DFT results

According to MACE-MPA-0 (machine-learned potential), ScRuLa₂O₆ in #87 has a lowest optical phonon at the zone centre (negative if imaginary) of -125.0 cm⁻¹.
According to PET-OMAD-S (machine-learned potential), In₄Sb₃P in #215 has a shear modulus (Hill average) of 19.70 GPa, a Young's modulus (Hill average) of 51.89 GPa, an elastic constant C11 of 64.34 GPa, an elastic constant C12 of 38.63 GPa, an elastic constant C44 of 26.24 GPa and a Poisson's ratio (Hill average) of 0.317.
According to PET-MAD-S 1.6 (machine-learned potential), Ga₂NbScSb₂ in #38 ((001) plane strained biaxially by +1.6%) has an energy relative to the unstrained cell of 5.490 meV/atom and a mean in-plane stress, positive in tension of 2.686 GPa.
At the DFT (r2SCAN) level, a sheet of Hf2Ti2S4TeSe3 (-1.5% uniaxial strain along a shortest lattice vector) (remark: doubtful) shows an electron affinity of 5.41 eV.
At the DFT-PBEsol level, GeSn6C in Pm shows a formation energy of 0.39 eV/atom.
According to CHGNet 0.3.0+D3(BJ) (machine-learned potential), MoW₃S₈ in #187 (under uniaxial strain of +0.5% in the [1-100] direction) has a lowest optical phonon at the zone centre (negative if imaginary) of 12.16 cm⁻¹.
According to DFT-PBE, AlSbO₄ (aluminum antimonate) in #152 ((0001) plane strained biaxially by -3%) has a strain normal to the (0001) plane of 1.185 %.
At the DFT-PBE level, Al₅BN₃P₃ in #8 shows a density of states within about 0.4 eV of the Fermi level of 0.066 states/eV per atom.